* BaZn<sub>2</sub>AgGa intermetallic in I4mm, #107: HSEsol theoretical bandgap 0.00 eV